Calculated properties

formula	space group	theory	result
triclinic Hg₈TcAs₇P₈	P1, no. 1	r2SCAN+rVV10	density 7.25 g/cc; E_coh 2.50 eV per atom; DOS at the Fermi level 0.061 per eV per atom
tetragonal In₂AgAsS₂	I4̄m2, no. 119	r2SCAN+rVV10	density 5.17 g/cc; decomposition energy (negative if stable) 54 meV/atom; E_coh 3.41 eV per atom